Computed values

Crystal & Symmetry & Theory & Remark & B/G ratio & Longitudinal sound velocity [km/s] & Transverse wave speed c_T [km/s] & Average speed of sound [km/s] & Debye temperature θ_D [K] & Glass limit of κ_lat [W/(m K)] \\
\hline
Bi2MgPtO6 & P21/c & r²SCAN & - & 1.65 & 4.39 & 2.54 & 2.82 & 361 & 0.97 \\
AlPdRuMn & F-43m, No. 216 & r²SCAN & metallic, and in good metals electrons carry most of the heat & 2.21 & 5.85 & 3.10 & 3.47 & 430 & 1.2 \\
ZnMg2BaSe4 & Cmcm, No. 63 & r2SCAN+rVV10 & - & 2.10 & 4.26 & 2.30 & 2.57 & 265 & 0.59 \\
Al3(PO4)2F3·7H2O & P-1, No. 2 & r2SCAN+rVV10 & - & 1.75 & 6.51 & 3.70 & 4.12 & 601 & 1.9 \\
Ag3PdSc3O8 & C2/m & r²SCAN & - & 3.43 & 5.18 & 2.38 & 2.68 & 329 & 0.94 \\
AlNi6La2 & P-3m1, No. 164 & r²SCAN & metallic, and in good metals electrons carry most of the heat & 2.66 & 4.60 & 2.30 & 2.58 & 307 & 0.82 \\
Cu5PtPd4 & P4/mmm, No. 123 & r²SCAN & metallic, and in good metals electrons carry most of the heat & 3.76 & 4.57 & 2.03 & 2.29 & 288 & 0.86 \\
Bi3Gd5 & P63/mcm, No. 193 & r2SCAN+rVV10 & metallic, and in good metals electrons carry most of the heat & 2.00 & 3.18 & 1.75 & 1.95 & 187 & 0.39 \\